- wurtzite-type ZnO containing Ge at 2.08% of cation sites and charge-balancing cation vacancies at 2.08% of cation sites, zero stress, one Zn46GeO48 special quasirandom structure (SQS): r2SCAN+rVV10 mean Bader charge of Zn 1.29 e, mean Bader charge of Ge 2.43 e, mean Bader charge of O -1.29 e